Computed values

| formula | system | functional | remark | result |
|---|---|---|---|---|
| CCHCHC adsorbed on Rh(111) already carrying 6.0 O adatoms per square nanometre | 1.01 nm² of surface per periodic cell | optB88-vdW//rev-vdW-DF2 | the same calculation in rev-vdW-DF2 missed its lab check on clean surfaces | formation energy (against CH4(g) and H2(g)) 5.04 eV; change in adsorption energy from the clean surface (positive if weaker) 0.90 eV |
| TaH2Cp adsorbed on N-terminated ε-TaN(10-11) | - | rev-vdW-DF2 | this method missed its lab check | formation energy (against Ta(s), CH4(g) and H2(g)) 2.11 eV |
| CH₃C(C)CH on the (0001) surface of ruthenium | - | RPBE//rev-vdW-DF2 | the same calculation in rev-vdW-DF2 missed its lab check | formation energy (against CH4(g) and H2(g)) 4.30 eV |
| Ti(HCl)(NH)* on N/Ti-terminated TiN(100) | - | RPBE//rev-vdW-DF2 | the same calculation in rev-vdW-DF2 missed its lab check | formation energy (against Ti(s), HCl(g), NH3(g) and H2(g)) 1.03 eV |
| SiCl adsorbed on the (111) face of NiSi terminated by both nickel and silicon and already bearing 13.0 silicon adatoms per square nanometer | 1.16 nm² of surface per periodic cell | optB88-vdW//rev-vdW-DF2 | the same calculation in rev-vdW-DF2 missed its lab check on clean surfaces | formation energy (against SiH4(g), HCl(g) and H2(g)) -1.16 eV; change in adsorption energy from the clean surface (positive if weaker) 0.61 eV |
| nitrogen incorporated in place of oxygen in the amorphous InGaZnO₄ network | O site coordinated by one Ga (1.86 Å), one In (2.17 Å) and two Zn (2.18, 2.19 Å) in the pristine host, Fermi level at CBM, relative to ½N₂ and ½O₂ | r²SCAN | a learned potential made the glass; not checked against measurements, and a related check on crystals missed; a single hole may be bound too weakly; one site in one model | formation energy (charge 0) 4.39 eV |
| N on O's site in amorphous In-Ga-Zn oxide (In:Ga:Zn = 1:3:2) | at an O site originally bonded to Ga at 1.85 Å, In at 2.09 Å, In at 2.09 Å, Fermi level at the conduction band minimum, against ½N2 and ½O2 | r²SCAN | a learned potential made the glass; not checked against measurements, and a related check on crystals missed; a single hole may be bound too weakly; one site in one model | formation energy (charge 0) 4.69 eV |
| Mo((CH3)3CN)2(CH3NCH2)(N(CH3)2) adsorbed on Si-terminated tetragonal MoSi2(112) | - | r2SCAN+rVV10//rev-vdW-DF2 | the same calculation in rev-vdW-DF2 missed its lab check | formation energy (against Mo(s), CH4(g), NH3(g) and H2(g)) 9.12 eV |
| a-InGaZnO (In:Ga:Zn = 2:2:1) with one O atom replaced by F | site: O, original coordination: 3 In (2.05, 2.07, 2.14 Å), Fermi level: CBM, reference states: ½F₂ and ½O₂ | HSE06 (relaxed in HSE06) | a learned potential made the glass; not checked against measurements; one site in one model | formation energy (charge +1) -0.99 eV |
| ring-closed C(CH₂CH₃)(SiI)CHCHCHCH adsorbed on the silicon-terminated (111) face of CoSi₂ | - | optB88-vdW//rev-vdW-DF2 | the same calculation in rev-vdW-DF2 missed its lab check | formation energy (against CH4(g), SiH4(g), HI(g) and H2(g)) 4.99 eV |
| vacant W site in amorphous Ni₅₅W₄₅ | arithmetic mean over sites | r²SCAN | not checked against measurements; a learned potential made the glass; only 1 site gave a value; sites were chosen for an easy hop of the host's atom | formation energy (against bulk W) 1.84 eV |
| interstitial O₂ in an amorphous In–Ga–Zn oxide with atomic ratio In:Ga:Zn = 3:1:1 | E_F = E_C, O₂ gas reference, site bordering a void, molecular O₂ with S = 1 for q = 0, O–In bond length 2.59 Å, other O without metal bonds | HISS | a learned potential made the glass; not checked against measurements, and a related check on crystals missed; without dispersion; one site in one model | formation energy (charge 0) 1.18 eV |